According to PBE0-D4//rev-vdW-DF2, the sublimation Au2(C10H17N2)2(s) → Au2(C10H17N2)2(g) (C10H17N2 has SMILES CC1(C)CC2CC(C)(C)[N-]C2=N1) (molecular crystal, orthorhombic, Pbca, Z = 4) (remark: the same calculation in rev-vdW-DF2 missed its lab check on differences between like compounds) has a molar enthalpy of sublimation at T = 298 K of 143.8 kJ/mol.